crystal	case	functional	remark	atomic s spin population ρs in the PAW sphere [electrons]	p-orbital spin population in the atom's PAW sphere [electrons]	net spin of d character in the atom's projector augmented-wave sphere [electrons]
amorphous InGaZnO4 cooled from the melt at 3 K/ps	Ga atom (neighbours O at 1.83, 1.84, 1.84 and 1.92 Å; nearest metal Zn at 3.16 Å; 2.75 Å from the defect) at interstitial H (charge 0; as H on metal; nearest metals Zn at 1.8 Å, Ga at 2.7 Å, Zn at 2.8 Å, Ga at 3.1 Å and Ga at 3.2 Å)	HSE06 on r²SCAN geometries	a learned potential made the glass; this form is never the stable one in HSE06	-0.001	-0.002	0.000